Simulation summary

r2SCAN predicts that actinium oxybromide (AcOBr) (P4/nmm) has a density ρ of 7.61 g/cm3, an E_compound − E_competing phases of -189 meV/atom and a cohesive energy of the solid of 5.87 eV/atom. In experiments on it, the density is 7.89 g/cm³ (PbFCl type, X-ray density from lattice constants, X-ray diffraction).
r2SCAN gives Li2AuGa3 (P3m1) an atomic volume of 16.6 Å^3/atom.